LAK gives a sheet of AgBiCl4 an E_vac − E_CBM of 4.4 eV.

GGA-PBE gives a neutral Sr vacancy in cubic SrTiO3 (Pm-3m) (35-atom cell) (remark: doubtful) a net spin magnetization integrated over the cell of 1.997 Bohr magnetons.

r²SCAN predicts that a phosphorus dopant on a boron site (PB) in LiRhB₂ (No. 187) (1 out of 12) has an a of 3.756 Å, a lattice parameter c of 3.307 Å, a mean dopant–neighbour distance over the 2 closest atoms of 1.778 Å and a relative change in mean atomic volume of 4.183 %.

GGA-PBE predicts that a slab cut parallel to the (001) plane of Ti₂Ag (approximately 12 Å thick, with Zr on the outermost Ti sites) has a work function φ of 3.4 eV.

revPBE predicts that a neutral aluminum-site vacancy (VAl) (site 2 of 3) in ScGaAl₆N₈ (No. 12) (vs. pure elements, 48 atoms/cell) (remark: doubtful: it includes the strain energy of another functional's geometry) has a ΔEf of 7.2 eV.

r²SCAN+D3(BJ) gives BeBrCl (No. 46) a ΔE_mix vs. Ibam BeBr₂ and Ibam BeCl₂ of 2.451 meV/atom.

WC gives the (112̄0) facet of Zn₂SeTe (No. 156) (thickness t = 4.1 Å) a VBM depth below vacuum of 5.8 eV.

GGA-PBEsol predicts that the (100) facet of NbNi₃ (No. 59) (thickness t = 8.4 Å) has a mean density of states in a window of roughly ±0.2 eV centred on EF of 0.720 states/eV per atom.